Calculated properties

Calculations on the (11-20) surface of BaCu2Ga (R-3m) (4.3 Å film) with r2SCAN+D3(BJ) yield a density of states N(E) averaged over approximately EF ± 0.2 eV of 0.890 states/eV per atom.

Calculations on SrNi2As2 (101) (I4/mmm) (11.4 Å film) with PBEsol yield a density of states N(E) averaged over approximately EF ± 0.2 eV of 0.615 states/eV per atom.

Calculations on the (001) surface of Au2AgSn (Cmcm) (4.9 Å film) with r2SCAN+D3(BJ) (remark: doubtful) yield a density of states N(E) averaged over approximately EF ± 0.2 eV of 0.362 states/eV per atom.

Calculations on ScIrSi3 (100) (I4mm) (8.1 Å film) with PBEsol yield a density of states N(E) averaged over approximately EF ± 0.2 eV of 0.408 states/eV per atom.